DFT results

| Formula | Space group | System | Functional | Cleavage energy [J/m2] |
|---|---|---|---|---|
| tolbachite (CuCl2) | - | sheet, 3L | PBE+D3(BJ) | 0.23 |
| AlGa2N3 | Fmm2, orthorhombic | sheet, 1-layer-thick film | r2SCAN+rVV10 | 0.49 |
| Sb2Te3 | Pnma, orthorhombic | sheet, 2L | PBE+D3(BJ) | 0.54 |
| LiOH | P4/nmm, tetragonal | sheet, 1-layer-thick film | DFT (LDA) | 0.34 |
| TaSnS4 | P2/m, monoclinic | sheet, 1-layer-thick film | PBE+D3(BJ) | 0.41 |
| SnSSe | P63mc | sheet, 1 layer | PBE+D3(BJ) | 0.35 |
| MoSeTe | R3m, rhombohedral | sheet, 1-layer-thick film | PBE+D3(BJ) | 0.61 |
| HfZrS4 | C2/m | sheet, 1 layer | PBE+D3(BJ) | 0.40 |
| ordered SnS0.5Se1.5 | P21/m, monoclinic | sheet, 2L | r2SCAN+D3(BJ) | 0.30 |
| tetradymite-type Sb2SeTe2 | R-3m, rhombohedral | sheet, 3L | rVV10 | 0.43 |
| ZrMoS4 | Cm, monoclinic | sheet, 2L | PBE+D3(BJ) | 0.55 |
| TaS2 | R-3m | sheet, 2 layers | vdW-DF2 | 0.32 |